Calculated properties

| Formula | Symmetry | Theory | Result |
|---|---|---|---|
| InAl(BO3)2 | C2, No. 5 | r²SCAN | ΔEf -2.6 eV atom⁻¹ |
| lithium aluminum hafnium nitride (LiAlHf2N4) | Pc, No. 7 | r²SCAN | K0 160 GPa |